Computed values

1. LaVN2 (P4/mmm): PET-OMat-S (machine-learned potential) elastic constant C44 90.65 GPa, highest zone-centre vibration of the computed cell 518.9 cm⁻¹, Poisson's ratio (Hill average) 0.242, longitudinal speed of sound in a polycrystal 6.930 km/s, transverse speed of sound in a polycrystal 4.040 km/s, elastic Debye temperature 557.3 K
2. NiTe, atomically thin sheet, two monolayers in the same orientation, tellurium above nickel: vdW-DF2 density of states within about 0.2 eV of the Fermi level 0.990 states/eV per atom, binding energy of the two layers 0.393 J/m²
3. Hg3ZnS2Te2 (P3m1): Stillinger-Weber (force field) volume 27.7 Å³/atom
4. Sc4Hf2TlIn (P4/mmm), superlattice with 3/3 periodicity: GGA-PBEsol energy of formation -0.22 eV/atom
5. BaSrMg6Ag4 (Pmma), superlattice with 2/2 periodicity: PET-OMat-S (machine-learned potential) energy of formation -0.22 eV/atom
6. CrCoGe (P63/mmc): DFT-LDA net moment 0.58 μB/atom
7. SnZnS2, sheet, two layers, parallel, S over a hollow: DFT-LDA calculated band gap 0.00 eV
8. Cu2SnSTe2 (Imm2): DFT-LDA (remark: doubtful: it includes the strain energy of another functional's geometry) energy of formation -0.18 eV/atom